formula	space group	case	theory	result
Cl4Rb3Tl	I4/mmm	(100) in-plane biaxial strain of -1.5%	r2SCAN	atomic volume 34 A^3/atom
Bi2LaY	R-3m	-	PBEsol	bulk modulus 56 GPa